Simulation summary

Compound & Symmetry & Case & Method & Remark & Result & lab value \\
\hline
indium tin bromide In$_{2}$SnBr$_{4}$ & C2/m, No. 12 & - & PET-OMat-S (machine-learned potential) & - & volume 40 Å³/atom & - \\
LiLa2FeO6 & R-3 & -3% biaxial strain in the (11-20) plane & r²SCAN+rVV10 & not the ground state & volume 11 Å³/atom & - \\
Sc-Co-Rh-Sn compound Sc$_{4}$CoRh$_{5}$Sn$_{4}$ & Pm, No. 6 & - & DFT-HSE06 & doubtful: the average over energy may be far from the value at the Fermi level itself, and can even change the other way & density of states within about 0.4 eV of the Fermi level 0.314 states/eV per atom & - \\
magnesium mercury zinc telluride Mg$_{2}$Hg$_{3}$Zn$_{2}$Te$_{7}$ & R3m, No. 160 & -2.25% biaxial strain parallel to (10$\bar{1}$0) & revPBE0 & - & theoretical band gap 1.7 eV & - \\
Nb3Te2 & I4/mmm & - & rev-vdW-DF2 & - & bulk modulus 64 GPa & - \\
InAlPAs & P3m1, No. 156 & - & DFT-PBEsol & - & volume 24 Å³/atom & - \\
Co-Fe compound CoFe & P$\bar{3}$m1, No. 164 & - & PBEsol+SOC & not the ground state & density of states within about 0.2 eV of the Fermi level 1.160 states/eV per atom; largest spin moment on one atom 2.453 μB; largest orbital moment on one atom, in size 0.078 μB & CoFe (Pm-3m): ordered moment 2.9 μB (for Fe, ordered alloy, neutron diffraction and magnetometer) \\
bismuth disulfide & C2/m, No. 12 & under uniaxial strain of -1.6% in the [001] direction & r²SCAN+D3(BJ) & doubtful & hole mass (harmonic mean over directions) 0.325 m_e & - \\
In2AlSe4 & I-4 & +0.75% biaxial strain in the (001) plane & PET-OMat-S (machine-learned potential) & - & energy relative to the unstrained cell 0.320 meV/atom; mean in-plane stress, positive in tension 0.215 GPa & - \\
Na2ScTiSe4 & P2/m & - & DFT-r2SCAN & - & density 4.267 g/cm³; mean distance to the nearest neighbour 2.736 Å; lattice constant a 6.672 Å; lattice constant b 3.855 Å; lattice constant c 7.229 Å; β of the conventional cell 107.9 ° & - \\
W2CoPt & Pmmm & on the lattice of W2IrPt & DFT-r2SCAN & - & Poisson's ratio (Hill average) 0.314; longitudinal speed of sound in a polycrystal 4.451 km/s; transverse speed of sound in a polycrystal 2.318 km/s; elastic Debye temperature 312.1 K & - \\
zirconium platinum arsenide Zr$_{3}$Pt$_{4}$As$_{4}$ & I$\bar{4}$2m, No. 121 & - & r²SCAN+D3(BJ) & - & mean electron effective mass 0.18 m_e & - \\
Gd-Rh-Ga compound GdRhGa & P$\bar{6}$2m, No. 189 & - & DFT-PBEsol & - & volume 19 Å³/atom & - \\
Nb-Cr-Ru compound Nb$_{2}$CrRu & Fm$\bar{3}$m, No. 225 & - & DFT-PBEsol & doubtful & mean Fermi velocity 3.468 10⁵ m/s & - \\
Zr-Ti-Hg compound Zr$_{2}$Ti$_{2}$Hg & Cmmm, No. 65 & - & optB88-vdW & doubtful: it includes the strain energy of another functional's geometry & formation energy -0.1 eV/atom & - \\
C$_{14}$H$_{24}$N$_{2}$NiO$_{15}$P$_{4}$ & C2/c, No. 15 & +2% biaxial strain parallel to (001) & r²SCAN+rVV10 & - & largest spin moment on one atom 1.686 μB & - \\
Nb-Mo-Ni compound NbMo$_{2}$Ni & R$\bar{3}$m, No. 166 & - & optB88-vdW & doubtful: it includes the strain energy of another functional's geometry & formation energy 0.3 eV/atom & - \\
Zr$_{3}$HfSe$_{2}$Te$_{6}$ & P2/m, No. 10 & -2.4% biaxial strain parallel to (010) & rev-vdW-DF2 & - & theoretical band gap 0.0 eV & - \\
BiAlPAs & Pmm2, No. 25 & - & DFT-PBEsol & - & volume 27 Å³/atom & - \\
AuGaS2 & I-42d & - & DFT-HSE06 & - & mean electron effective mass 0.13 m_e & - \\
CdAl4SbAs3Se & Pm & +2.25% biaxial strain in the (100) plane, other dimensions held & mBEEF & - & hole mass (harmonic mean over directions) 0.317 m_e & - \\
lead copper oxide Pb$_{3}$Cu$_{2}$O$_{5}$ & Immm, No. 71 & - & SevenNet-l3i5 (machine-learned potential) & - & formation energy -0.8 eV/atom & - \\
ScMo2AlIn3 & Fmm2 & - & DFT-PBEsol & - & theoretical band gap 0.0 eV & - \\
Sc-Fe-Tl-Sn compound Sc$_{2}$FeTl$_{4}$Sn$_{2}$ & I4/mmm, No. 139 & - & DFT-HSE06 & doubtful: it relaxed to a cell whose proportions differ from the given one's by over 8% & net magnetic moment 0.3 μB/atom & - \\